Simulation summary

## HfZrTi$_2$As$_2$ in I4mm, at 2.5 GPa
PBEsol+DMFT results
highest long-lived on-site d-electron moment in the paramagnetic (PM) phase: 0.197 Bohr magnetons
largest unscreened (instantaneous) d-shell local moment: 1.640 Bohr magnetons
ratio of the quasiparticle effective mass to the band mass: 1.188

## FeRh$_2$In in R$\bar{3}$m, +1% biaxial strain in the (0001) plane
PBEsol+DMFT results
remark: not the ground state
highest long-lived on-site d-electron moment in the paramagnetic (PM) phase: 3.057 Bohr magnetons
largest unscreened (instantaneous) d-shell local moment: 3.167 Bohr magnetons

## SrRu2S4O2 in C2, -1% biaxial strain in the (001) plane
PBEsol+DMFT results
highest long-lived on-site d-electron moment in the paramagnetic (PM) phase: 0.257 Bohr magnetons
largest unscreened (instantaneous) d-shell local moment: 1.655 Bohr magnetons
ratio of the quasiparticle effective mass to the band mass: 1.205

## TiAgGa$_2$ in P4/mmm
PBEsol+DMFT results
highest long-lived on-site d-electron moment in the paramagnetic (PM) phase: 0.168 Bohr magnetons
largest unscreened (instantaneous) d-shell local moment: 1.665 Bohr magnetons
ratio of the quasiparticle effective mass to the band mass: 1.178

## TaCoCuAl in F-43m
PBEsol+DMFT results
highest long-lived on-site d-electron moment in the paramagnetic (PM) phase: 0.163 Bohr magnetons
largest unscreened (instantaneous) d-shell local moment: 1.427 Bohr magnetons

## Mo$_2$N in R$\bar{3}$m
PBEsol+DMFT results
highest long-lived on-site d-electron moment in the paramagnetic (PM) phase: 0.070 Bohr magnetons
largest unscreened (instantaneous) d-shell local moment: 1.742 Bohr magnetons
ratio of the quasiparticle effective mass to the band mass: 1.133

## ScCuMnGe$_2$ in I$\bar{4}$m2, on the lattice of YCuMnGe2
PBEsol+DMFT results
highest long-lived on-site d-electron moment in the paramagnetic (PM) phase: 2.898 Bohr magnetons
largest unscreened (instantaneous) d-shell local moment: 3.184 Bohr magnetons

## Zr$_5$Mo$_2$ in I4/mmm
PBEsol+DMFT results
highest long-lived on-site d-electron moment in the paramagnetic (PM) phase: 0.212 Bohr magnetons
largest unscreened (instantaneous) d-shell local moment: 1.778 Bohr magnetons
ratio of the quasiparticle effective mass to the band mass: 1.060

## TiTa$_3$Si$_2$ in Fmm2, +1% biaxial strain in the (001) plane
PBEsol+DMFT results
highest long-lived on-site d-electron moment in the paramagnetic (PM) phase: 0.115 Bohr magnetons
largest unscreened (instantaneous) d-shell local moment: 1.609 Bohr magnetons
ratio of the quasiparticle effective mass to the band mass: 1.046

## Ca$_2$Rh$_3$As in R$\bar{3}$m, +1% biaxial strain in the (0001) plane
PBEsol+DMFT results
highest long-lived on-site d-electron moment in the paramagnetic (PM) phase: 0.057 Bohr magnetons
largest unscreened (instantaneous) d-shell local moment: 1.088 Bohr magnetons
ratio of the quasiparticle effective mass to the band mass: 1.119

## Ti2VSi2Ge in Cmmm
PBEsol+DMFT results
highest long-lived on-site d-electron moment in the paramagnetic (PM) phase: 0.255 Bohr magnetons
largest unscreened (instantaneous) d-shell local moment: 1.843 Bohr magnetons
ratio of the quasiparticle effective mass to the band mass: 1.203

## KCoSe$_2$ in R3m
PBEsol+DMFT results
highest long-lived on-site d-electron moment in the paramagnetic (PM) phase: 0.014 Bohr magnetons
largest unscreened (instantaneous) d-shell local moment: 1.301 Bohr magnetons